* BP (boron phosphide) (#166): LDA formation energy from the elements -0.35 eV atom⁻¹ [observed: BP (cubic, F-43m): formation enthalpy = -29 kcal/mol (295 K, from violet phosphorus)]
* CaMgAsI (#166): r2SCAN+D3(BJ) formation energy from the elements -1.51 eV atom⁻¹
* Ti3IrRh2 (P4/mmm): PBEsol formation energy from the elements -0.78 eV atom⁻¹
* HfPt3B (Pm-3m): PBEsol formation energy from the elements -0.43 eV atom⁻¹
* Mg4GeTe3S2 (#8): MACE-MPA-0 (machine-learned potential) formation energy from the elements -0.83 eV atom⁻¹
* Sr2MgAs2 (#36): LDA formation energy from the elements -1.20 eV atom⁻¹
* LaAu2InO4 (#164): r2SCAN+D3(BJ)-ATM formation energy from the elements -1.67 eV atom⁻¹
* Cr8MgGa (P-1): SCAN (remark: doubtful: it includes the strain energy of another functional's geometry) formation energy from the elements 0.15 eV atom⁻¹
* Cu2InGaO4 (#12): r2SCAN formation energy from the elements -1.42 eV atom⁻¹
* InAl4P3As2 (#119): r2SCAN+SOC formation energy from the elements -0.63 eV atom⁻¹
* Mg2SeTe (#166): LAK (remark: doubtful: it includes the strain energy of another functional's geometry) formation energy from the elements -1.01 eV atom⁻¹
* CaPbSn2Te4 (#10): HSE06 (remark: doubtful: it includes the strain energy of another functional's geometry) formation energy from the elements -0.69 eV atom⁻¹
* In6N5As (#157): PBEsol formation energy from the elements 0.04 eV atom⁻¹
* Sc6Tl2InS3 (#12): LDA (remark: doubtful: it includes the strain energy of another functional's geometry) formation energy from the elements -1.30 eV atom⁻¹
* AlPbO3 (P-31m): vdW-DF-cx (remark: doubtful: it includes the strain energy of another functional's geometry) formation energy from the elements -2.03 eV atom⁻¹
* NiCo2SiGe (P-6m2): r2SCAN formation energy from the elements -0.14 eV atom⁻¹
* Ga3AlAs2Sb2 (#160): r2SCAN formation energy from the elements -0.32 eV atom⁻¹
* K2BaCdBiSb (#24): HSE06 formation energy from the elements -0.60 eV atom⁻¹
* SiGe3S4Se4 (#1): LDA formation energy from the elements -0.35 eV atom⁻¹
* BaIn2H2 (#164): HSE06 formation energy from the elements -0.43 eV atom⁻¹
* InSbSe3 (#11): r2SCAN+D3(BJ) formation energy from the elements -0.49 eV atom⁻¹
* TaTiWSi6 (Fmm2): HSE06 (remark: doubtful: it includes the strain energy of another functional's geometry) formation energy from the elements -0.41 eV atom⁻¹
* CaMgIn2 (#225): PET-OMAD-S (machine-learned potential) formation energy from the elements -0.34 eV atom⁻¹
* Ni4SeTe3 (#160): LDA (remark: doubtful: it includes the strain energy of another functional's geometry) formation energy from the elements -0.09 eV atom⁻¹
* BaCa2Pb3S6 (#12): MS0 (remark: doubtful: it includes the strain energy of another functional's geometry) formation energy from the elements -1.39 eV atom⁻¹
* HfZr3CN3 (Pm-3m): BEEF-vdW formation energy from the elements -1.53 eV atom⁻¹
* LaMnBiO6 (#149): MS0 (remark: not the ground state) formation energy from the elements -2.15 eV atom⁻¹
* Sr2Bi3 (#71): PBEsol formation energy from the elements -0.74 eV atom⁻¹
* HfZr2Ru3 (#123): r2SCAN formation energy from the elements -0.77 eV atom⁻¹
* K2AgOBr (P4/mmm): MACE-MPA-0 (machine-learned potential) formation energy from the elements -1.24 eV atom⁻¹
* BaPtCdSn2 (#44): optB88-vdW formation energy from the elements -0.55 eV atom⁻¹
* P8Se3S (#8): rVV10 formation energy from the elements -0.01 eV atom⁻¹